First-principles data

LaB8 in P6/mmm by HSE12 => average DOS within approximately ±0.4 eV of the Fermi level 0.257 states/eV per atom
(1 1 0)-oriented Sc2TiAs3 surface in I4/mmm, 10.6-Å-thick slab by r2SCAN+rVV10 => vacuum work function 4.0 eV
HgZnS2, (110)-oriented film, thickness ≈ 8 Å, indices referred to the ordered cell, Se substituted for the outermost S by DFT (r2SCAN) => EA 4.2 eV
B11 TiAu in P4/nmm, Cd substituting for Au, 1 in 16 by DFT (r2SCAN) => a-axis length 3.321 Å, c lattice constant 6.131 Å, mean distance between the dopant and its 14 nearest neighbours 3.006 Å, change in average atomic volume 0.427 %
(0 1 0)-oriented BaAgVTe3 surface in P21/m, 8.5-Å-thick slab by DFT (PBEsol) (remark: doubtful: the gap is so narrow that the bands may be crossed or inverted) => calculated energy band gap 0.1 eV
Mg3Ir2RhIn3 in P-62m, (10-10) surface, 19.9 Å film by DFT (PBEsol) => surface energy σ 1.4 J m-2
Ba2Ca2Cd2AsPBi2 in Cm by PBEsol+D3(BJ) (remark: doubtful: it includes the strain energy of another functional's geometry) => enthalpy of mixing ΔH_mix from the Cmc21 end members BaCaCdAsBi and BaCaCdPBi 0.576 meV/atom
(0 1 0)-oriented Ga4P3Sb surface in Cm, 7.9-Å-thick slab by AM05 => VBM depth below vacuum 4.9 eV
RbK3C4O4 in Amm2 by hybrid DFT (HSE06) => ρ 2.509 g/cm^3, mean nearest-neighbor separation 1.739 Å, a-axis length 5.683 Å, cell parameter along the b axis 5.686 Å, c lattice constant 12.89 Å, average bond length from K to its 9 closest atoms 2.939 Å
Hf2NiSi2 in P4/mbm by DFT (r2SCAN) => ρ 10.10 g/cm^3, mean nearest-neighbor separation 2.480 Å, a-axis length 6.179 Å, c lattice constant 4.065 Å, average bond length from Hf to its 15 closest atoms 2.976 Å
monocalcium aluminate in P21/m, Ga_Ca, 1/4 substitution by DFT (r2SCAN) (remark: doubtful: it includes the strain energy of another functional's geometry) => ΔE_sub 5.7 eV
FeB-type zirconium monogermanide, Ta_Zr, 1/16 substitution by DFT (PBEsol) (remark: doubtful: the average over energy may be far from the value at the Fermi level itself, and can even change the other way) => average DOS within approximately ±0.4 eV of the Fermi level 0.320 states/eV per atom
L12 TiCo3 in Pm-3m by DFT-LDA => magnetic moment 0.2 Bohr magnetons per atom
(1 0 0)-oriented Ti2Pt2Pd surface in P4/mbm, 14.6-Å-thick slab by DFT-LDA (remark: doubtful: it includes the strain energy of another functional's geometry) => surface energy σ 2.3 J m-2
Zn6S3SeTe2 in P1, Cl_S (site 1 of 3), 1/6 substitution by mBJ => calculated maximum bandgap in the neighbourhood of the Fermi energy 2.014 eV, calculated E_gap (HOMO-LUMO) 0.000 eV
PtS2Cl2 in C2/m, two-dimensional structure, 2 layers thick by HISS => calculated energy band gap 1.8 eV